compound; case; functional; remark; result
amorphous phase of In-Ga-Zn-O with 4:2:3 cation stoichiometry; "O atom (bonded to 3 In and 1 Ga; 3.08 Å from the defect) at an O vacancy holding one H (charge -1; as H on metal; the missing O was bonded to 2 In and 2 Zn; nearest metals In at 2.1 Å, Zn at 2.2 Å, Zn at 2.3 Å, In at 2.4 Å and In at 2.8 Å)"; DFT (r2SCAN); "such values missed their lab check; a learned potential made the glass; it may ionize in a larger cell; metals trap two of the electrons, and in HSE06 such forms are almost never as stable as charge +1; the sign means little, as η is near 1"; "C_Q (e²qQ/h) of ¹⁷O -2.83 MHz; EFG asymmetry parameter η 0.98"
4H-SiC slab with SiO2-covered polar surfaces; "Si atom (bonded to 3 O at 1.62 to 1.65 Å; 1.4 Å from the defect's centre; 4.6 Å into the amorphous SiO2 from the interface at the C face (000-1) of 4H-SiC) at an O vacancy (charge 0; 3.8 Å into the amorphous SiO2 from the interface at the C face (000-1) of 4H-SiC) in a stack"; PBEsol ΔSCF on HSE06 geometries; "atoms' shifts narrowly missed their lab check; one small model of the interface; the frozen core made Si's shifts 12% too large in test molecules; includes this model's interface dipole"; "ΔBE(Si 2p) vs. the interior average of defect-free 4H-SiC 1.94 eV; initial-state Si 2p CLS vs. the mean line of the defect-free 4H-SiC interior 1.17 eV; final-state term of ΔBE(Si 2p) vs. avg. BE inside defect-free 4H-SiC 0.77 eV"
AlMe2Cl adsorbed on amorphous Si3N4 with 4.3 F and 4.3 NH per nm²; coverage 0.86 per nm², intact; r2SCAN+rVV10; "one small patch, and a learned potential made the glass; the surface is metastable, as it has a lower form"; "shortest Al(adsorbate)-N(surface) bond length 2.03 angstrom; shortest H···Cl hydrogen-bond distance (surface N-H donor) 2.20 angstrom; largest change in aluminum-chlorine bond length on adsorption 0.069 angstrom; largest change in aluminum-carbon bond length on adsorption 0.025 angstrom"
Nb; vacancy–Si complex (V_{Nb}–Si_{Nb}), in the lowest form on its migration path; DFT-PBEsol; this method missed its lab check; V_rel -13.5 Å3